Calculated properties

## nickel germanide (Ni5Ge) in Cmmm, (010)-oriented surface, t_film = 5.2 Å
DFT-LDA results
magnetic moment: 0.25 μB/atom